Computed values

the reaction Mo(CO)6* → Mo(CO)5* + CO* on Mo(110) precovered with 4.6 H per nm², 1.75 nm² cell / harmonic transition-state theory on optB88-vdW//rev-vdW-DF2 (remark: the same calculation in rev-vdW-DF2 missed its lab check on clean surfaces' barriers; may be too fast, as any rise to the separated fragments isn't counted) / log10 of the forward rate constant in s⁻¹ (200 °C) 12.0 / log10 of the forward rate constant in s⁻¹ (300 °C) 12.1 / log10 of the forward rate constant in s⁻¹ (400 °C) 12.2 / log10 of the reaction probability per collision from the gas (300 °C, if the layer doesn't block it) 0.0
loss of one O atom from adsorbed COOH to the Ru(10-11) surface, leaving COH* and O* / harmonic transition-state theory on r2SCAN+rVV10//rev-vdW-DF2 (remark: the same calculation in rev-vdW-DF2 missed its lab check on barriers) / log10 of the forward rate constant in s⁻¹ (200 °C) 5.6 / log10 of the forward rate constant in s⁻¹ (300 °C) 6.9 / log10 of the forward rate constant in s⁻¹ (400 °C) 7.9 / log10 of the backward rate constant in s⁻¹ (300 °C, per site at unit coverages) -3.2
c-[CCH(O)CHCHCHCH]* + O* → c-[CCCH(O)CHCHCH]* + OH* on Rh(211) / harmonic transition-state theory on rev-vdW-DF2 (remark: this method missed its lab check on barriers) / log10 of the forward rate constant in s⁻¹ (200 °C, per site at unit coverages) 2.6 / log10 of the forward rate constant in s⁻¹ (300 °C, per site at unit coverages) 4.5 / log10 of the forward rate constant in s⁻¹ (400 °C, per site at unit coverages) 5.8 / log10 of the backward rate constant in s⁻¹ (300 °C, per site at unit coverages) 2.0
reaction Ir(cod)(Cp)* + O* → Ir(Cp)* + cyclo[CH(O)CH2CH2CHCHCH2CH2CH]* on Ir(111), cod: 1,5-cyclooctadiene / harmonic transition-state theory on r2SCAN+rVV10//rev-vdW-DF2 (remark: the same calculation in rev-vdW-DF2 missed its lab check on barriers; the path may rise further; only an estimate, as no saddle converged) / log10 of the forward rate constant in s⁻¹ (200 °C, per site at unit coverages) 10.3 / log10 of the forward rate constant in s⁻¹ (300 °C, per site at unit coverages) 10.8 / log10 of the forward rate constant in s⁻¹ (400 °C, per site at unit coverages) 11.1 / log10 of the backward rate constant in s⁻¹ (300 °C, per site at unit coverages) -8.2